1. orthorhombic IrCo₂Al(0 1 0) surface [Immm, orthorhombic], 6.1 Å slab: DFT-PBE (remark: doubtful: it includes the strain energy of another functional's geometry) specific surface energy 1.88 J/m^2
2. hexagonal close-packed ruthenium metal(101̄0) surface, 9.3 Å slab: DFT-PBEsol specific surface energy 3.40 J/m^2
3. monoclinic Li₄NiPdAs₄(1 0 0) surface [C2/m, monoclinic], 6.3 Å slab: DFT (r2SCAN) (remark: doubtful: it includes the strain energy of another functional's geometry) specific surface energy 0.34 J/m^2
4. tetragonal ordered InAs₀.₄Sb₀.₆(1 0 0) surface [I4̄m2, tetragonal], 4.6 Å slab: DFT (LDA) (remark: doubtful: it includes the strain energy of another functional's geometry) specific surface energy 0.46 J/m^2
5. CdSb-type zinc monoantimonide(1 0 0) surface, 9.4 Å slab: DFT-PBE specific surface energy 0.33 J/m^2
6. stishovite (silicon dioxide) [P4₂/mnm, tetragonal], (1 1 0) slab, 11.9 Å slab: PBE+D3(BJ) (remark: doubtful: it includes the strain energy of another functional's geometry) specific surface energy 1.51 J/m^2 [lab value: SiO2 (amorphous): mean surface energy = 0.27 J/m² (surface enthalpy)]
7. rhombohedral ordered Ga₀.₅Al₀.₅N(112̄0) surface [R3m, rhombohedral], 7.9 Å slab: DFT-PBE specific surface energy 1.96 J/m^2
8. orthorhombic PtNiZn₂(1 1 0) surface [Pmmm, orthorhombic], 6.4 Å slab: PET-OMat-S (machine-learned potential) specific surface energy 1.28 J/m^2
9. antifluorite rubidium selenide(1 1 1) surface, 4.6 Å slab: r2SCAN+rVV10 (remark: doubtful: it includes the strain energy of another functional's geometry) specific surface energy 0.20 J/m^2
10. trigonal GeC₅(112̄0) surface [P3m1, trigonal], 8.3 Å slab: SevenNet-0 (machine-learned potential) specific surface energy -0.93 J/m^2
11. monoclinic NiCuAl(0 1 0) surface [Cm, monoclinic], 6.8 Å slab: EAM (force field) specific surface energy 1.58 J/m^2
12. hexagonal SrPtAs(112̄0) surface [P6₃/mmc, hexagonal], 8.6 Å slab: PET-OMat-S (machine-learned potential) specific surface energy 0.81 J/m^2